First-principles data

Ga2Ba2SiO7 in No. 4, (001)-oriented surface, BaO termination above GaO, from the bulk band edges by HSE -> electron affinity 1.2 eV
Ruddlesden-Popper ZrBa2O4, (001)-oriented surface, O termination above Ba, from the bulk band edges by HSE -> electron affinity 0.0 eV